Calculated properties

AsSe2 [C2, no. 5]
functional: r2SCAN+rVV10
bulk elastic modulus: 18 GPa

Ag2CdGeSe4 [I-4]
functional: r²SCAN
bulk elastic modulus: 52 GPa